Crystal & Space group & Theory & n(Pt 5d) per atom summed over filled states & DOS-weighted average of E − E_VBM over occupied Pt 5d states [eV] & n(Se 4p) per atom summed over filled states & DOS-weighted average of E − E_VBM over occupied Se 4p states [eV] \\
\hline
PtSe & P42/mmc & DFT-r2SCAN & 8.8 & -2.50 & 4.3 & -4.13 \\